Hg2CuTi-type Mn2NiAl, neutral Mn-site vacancy / r2SCAN with the RPA's correction / RPA-corrected manganese vacancy formation energy 0.42 eV
MnV2S3 in Immm, neutral Mn-site vacancy / r2SCAN with the RPA's correction / RPA-corrected manganese vacancy formation energy 0.89 eV